Formula; System; Method; Remark; Result
amorphous ternary oxide containing gallium and zinc in a mole ratio of 1 to 5; "Zn atom (bonded to 4 O; 3.85 Å from the defect) (the lower in coupling of 2 such) at an O vacancy (charge 0; the missing O was bonded to 4 Zn; nearest metals Zn at 1.3 Å, Zn at 1.7 Å, Zn at 1.8 Å, Zn at 2.9 Å and Zn at 3.5 Å)"; HSE06 on r2SCAN geometries; "such values missed their lab check; a learned potential made the glass"; quadrupole coupling C_Q of ⁶⁷Zn 19.5 MHz
amorphous ternary oxide containing indium and zinc in a mole ratio of 1 to 5; "Zn atom (bonded to 4 O; 3.25 Å from the defect) at an O vacancy (charge +2; the missing O was bonded to 1 In and 3 Zn; nearest metals Zn at 1.7 Å, Zn at 1.9 Å, Zn at 2.5 Å, In at 2.7 Å and Zn at 3.3 Å)"; LAK on r2SCAN geometries; "such values missed their lab check; a learned potential made the glass; includes a lasting rearrangement of the glass"; quadrupole coupling C_Q of ⁶⁷Zn 14.9 MHz
amorphous ternary oxide containing gallium and zinc in a mole ratio of 1 to 2; "Zn atom (bonded to 4 O; 2.89 Å from the defect) at interstitial H (charge +1; as a hydroxyl; nearest metals Zn at 2.5 Å, Ga at 2.5 Å, Zn at 2.6 Å, Zn at 2.9 Å and Zn at 3.1 Å)"; DFT (r2SCAN); "such values missed their lab check; a learned potential made the glass; the sign means little, as η is near 1"; "quadrupole coupling C_Q of ⁶⁷Zn -22.5 MHz; field-gradient asymmetry η 0.93"